trigonal SrGa₂Si₂ [No. 164]; DFT-r2SCAN; electronic DOS at the Fermi energy 0.16 per eV per atom
orthorhombic Ho₃Cu₄Ge₄ [No. 71]; DFT-r2SCAN; electronic DOS at the Fermi energy 0.19 per eV per atom
monoclinic tellurium [No. 12]; r²SCAN+rVV10; electronic DOS at the Fermi energy 0.16 per eV per atom
orthorhombic RbSnGeTe₃ [No. 63]; r²SCAN+rVV10; electronic DOS at the Fermi energy 0.17 per eV per atom
orthorhombic Sc₄ZrAu₅ [No. 47]; DFT-r2SCAN; electronic DOS at the Fermi energy 0.56 per eV per atom
monoclinic Mg₁₆AgZn₁₂ [No. 8]; DFT-r2SCAN; electronic DOS at the Fermi energy 0.32 per eV per atom
trigonal TiV₃Al₂C₂ [No. 156]; DFT-r2SCAN; electronic DOS at the Fermi energy 0.52 per eV per atom
monoclinic Mg₂In₅ [No. 15]; DFT-r2SCAN; electronic DOS at the Fermi energy 0.45 per eV per atom
hexagonal TiCuGe [No. 189]; DFT-r2SCAN; electronic DOS at the Fermi energy 0.058 per eV per atom
orthorhombic CsNiPu₂Se₄ [No. 63]; r²SCAN+rVV10; electronic DOS at the Fermi energy 0.33 per eV per atom
La2PdAl7 [I41md]; DFT-r2SCAN; electronic DOS at the Fermi energy 0.22 per eV per atom
tetragonal Ir₃Pd [No. 139]; DFT-r2SCAN; electronic DOS at the Fermi energy 1.16 per eV per atom
trigonal CeIrI [No. 164]; r²SCAN+rVV10; electronic DOS at the Fermi energy 0.38 per eV per atom
monoclinic Mg₄PdGa [No. 15]; DFT-r2SCAN; electronic DOS at the Fermi energy 0.35 per eV per atom
rhombohedral Ca₃MgAl₈ [No. 160]; DFT-r2SCAN; electronic DOS at the Fermi energy 0.43 per eV per atom
orthorhombic Zr₇As₂P₂ [No. 44]; DFT-r2SCAN; electronic DOS at the Fermi energy 0.47 per eV per atom
tetragonal CaPtCuSi₂ [No. 119]; DFT-r2SCAN; electronic DOS at the Fermi energy 0.42 per eV per atom
orthorhombic Sc₃IrB₇ [No. 63]; DFT-r2SCAN; electronic DOS at the Fermi energy 0.22 per eV per atom
LaPu2I6 [C2/m]; r²SCAN+rVV10; electronic DOS at the Fermi energy 0.64 per eV per atom
rhombohedral CuZnSeS [No. 160]; DFT-r2SCAN; electronic DOS at the Fermi energy 0.54 per eV per atom
tetragonal LaAg₂Zn₂ [No. 139]; DFT-r2SCAN; electronic DOS at the Fermi energy 0.73 per eV per atom
CsTi3F9 [C2/m]; r²SCAN+U; electronic DOS at the Fermi energy 0.23 per eV per atom
orthorhombic Ca₃MgCu₃ [No. 63]; DFT-r2SCAN; electronic DOS at the Fermi energy 0.56 per eV per atom
monoclinic La₄Ni₂Ga₅ [No. 10]; DFT-r2SCAN; electronic DOS at the Fermi energy 0.85 per eV per atom